First-principles data

[r²SCAN+rVV10 with dielectric-dependent hybrid r²SCAN band edges] film of CdSe(100) (F-43m) on GaSb(100) (F-43m), fit 2: valence-band offset (CdSe minus GaSb) = -1.35 eV
[HSE06] film of ZnSe(110) (F-43m) on InP(110) (F-43m): valence-band offset (ZnSe minus InP) = -0.51 eV
[r²SCAN+rVV10 with dielectric-dependent hybrid r²SCAN band edges] film of GaP(111)A (F-43m) on GaAs(111)B (F-43m), fit 4 (remark: not checked against measurements): valence-band offset (GaP minus GaAs) = -0.49 eV, conduction-band offset (GaP minus GaAs) = 0.47 eV
[r²SCAN+rVV10 with HSE06 band edges] Pnnm RuP2(010) on Fm-3m RbI(110): valence-band offset (RuP2 minus RbI) = 1.03 eV, conduction-band offset (RuP2 minus RbI) = -2.53 eV
[r²SCAN+rVV10 with HSE06 band edges] film of MgO(100) (Fm-3m) on In4Se3(010) (Pnnm): valence-band offset (MgO minus In4Se3) = -2.10 eV, conduction-band offset (MgO minus In4Se3) = 3.97 eV
[r²SCAN+rVV10] film of AgAlS2(103) (I-42d) on AgGaS2(103) (I-42d), fit 4 (remark: not checked against measurements): valence-band offset (AgAlS2 minus AgGaS2) = -0.30 eV, conduction-band offset (AgAlS2 minus AgGaS2) = 0.64 eV
[r²SCAN+rVV10 with HSE06 band edges] film of ZnSiO3(100) (C2/c) on GaN(10-10) (P63mc): valence-band offset (ZnSiO3 minus GaN) = -1.67 eV, conduction-band offset (ZnSiO3 minus GaN) = 0.68 eV
[r²SCAN+rVV10 with HSE06 band edges] Fm-3m CrN(100) on P-4m2 Ga2AsP(100) [zincblende (110)]: valence-band offset (CrN minus Ga2AsP) = -0.40 eV, conduction-band offset (CrN minus Ga2AsP) = -0.54 eV
[r²SCAN+rVV10 with HSE06 band edges] film of Se(10-10) (P3121) on Ba3Nb2O8(0001) (R-3m): valence-band offset (Se minus Ba3Nb2O8) = 1.02 eV, conduction-band offset (Se minus Ba3Nb2O8) = -3.59 eV
[r²SCAN+rVV10 with HSE06 band edges] film of TiO2(112) (I41/amd) on Ag2ZnSnS4(001) (I-42m): valence-band offset (TiO2 minus Ag2ZnSnS4) = -2.84 eV, conduction-band offset (TiO2 minus Ag2ZnSnS4) = -0.57 eV
[r²SCAN+rVV10 with HSE06 band edges] film of CuBS2(101) (I-42d) on HfO2(100) (Pca21): valence-band offset (CuBS2 minus HfO2) = 3.21 eV, conduction-band offset (CuBS2 minus HfO2) = -0.10 eV
[r²SCAN+rVV10 with HSE06 band edges] film of Pb2ZrTiO6(110) (I4mm) [perovskite (100)] on NiO(100) (Fm-3m): valence-band offset (Pb2ZrTiO6 minus NiO) = -0.34 eV
[r²SCAN+rVV10 with HSE06 band edges] film of Rb2CaH4(001) (I4/mmm) on InSb(110) (F-43m): valence-band offset (Rb2CaH4 minus InSb) = -0.66 eV, conduction-band offset (Rb2CaH4 minus InSb) = 3.68 eV
[r²SCAN+rVV10 with HSE06 band edges] film of CdSe(11-20) (P63mc) on MgS(100) (Fm-3m): valence-band offset (CdSe minus MgS) = 0.29 eV, conduction-band offset (CdSe minus MgS) = -2.09 eV
[r²SCAN+rVV10 with HSE06 band edges] film of Sb2Se3(101) (Pnma) on RbHoO2(10-14) (R-3m) (remark: 4f levels left out): valence-band offset (Sb2Se3 minus RbHoO2) = -0.08 eV, conduction-band offset (Sb2Se3 minus RbHoO2) = -3.80 eV
[r²SCAN+rVV10] film of InGaSb2(100) (P-4m2) [zincblende (110)] on CdTe(110) (F-43m) (remark: not checked against measurements): valence-band offset (InGaSb2 minus CdTe) = 0.70 eV, conduction-band offset (InGaSb2 minus CdTe) = -0.37 eV
[r²SCAN+rVV10 with HSE06 band edges] film of ZnPtF6(01-12) (R-3) on InGaZnO4(11-20) (R3m): valence-band offset (ZnPtF6 minus InGaZnO4) = -1.78 eV, conduction-band offset (ZnPtF6 minus InGaZnO4) = -0.50 eV
[r²SCAN+rVV10 with HSE06 band edges] film of ZrO2(111) (Fm-3m) on BaCO3(001) (Pnma): valence-band offset (ZrO2 minus BaCO3) = -1.81 eV, conduction-band offset (ZrO2 minus BaCO3) = -3.08 eV
[r²SCAN+rVV10 with HSE06 band edges] film of ZnIn2Te4(100) (I-4) on As2Te3(201) (C2/m): valence-band offset (ZnIn2Te4 minus As2Te3) = -0.23 eV, conduction-band offset (ZnIn2Te4 minus As2Te3) = 0.55 eV
[r²SCAN+rVV10 with dielectric-dependent hybrid r²SCAN band edges] film of ZnSnAs2(110) (I-42d) on AgInSe2(110) (I-42d) (remark: not checked against measurements): valence-band offset (ZnSnAs2 minus AgInSe2) = 0.61 eV, conduction-band offset (ZnSnAs2 minus AgInSe2) = 0.19 eV
[HSE06] film of CuInSe2(110) (I-42d) on MgGeAs2(110) (I-42d) (remark: not checked against measurements): valence-band offset (CuInSe2 minus MgGeAs2) = 0.02 eV, conduction-band offset (CuInSe2 minus MgGeAs2) = -0.77 eV
[r²SCAN+rVV10 with HSE06 band edges] film of MgCN2(11-20) (R-3m) on GeS(100) (Pnma): valence-band offset (MgCN2 minus GeS) = -0.72 eV, conduction-band offset (MgCN2 minus GeS) = 2.62 eV
[r²SCAN+rVV10 with HSE06 band edges] film of AlGaAs2(112) (P-4m2) [zincblende (110)] on BP(110) (F-43m): valence-band offset (AlGaAs2 minus BP) = -0.30 eV, conduction-band offset (AlGaAs2 minus BP) = -0.50 eV
[r²SCAN+rVV10 with HSE06 band edges] I-42d CuInS2(110) on P41212 MgAs4(100): valence-band offset (CuInS2 minus MgAs4) = -0.45 eV, conduction-band offset (CuInS2 minus MgAs4) = -0.66 eV